Computed values

formula  symmetry  functional  result
Rb2HgSnSe4  I-42m, tetragonal  r2SCAN  ρ 5.36 g/cm^3; E_hull (compound itself excluded from the hull) -9 meV per atom; energy of cohesion 2.79 eV/atom
MnCo2Ga3  P4/mmm  r2SCAN  ρ 8.52 g/cm^3; E_hull (compound itself excluded from the hull) 51 meV per atom; energy of cohesion 3.71 eV/atom; D(EF) 0.44 per eV per atom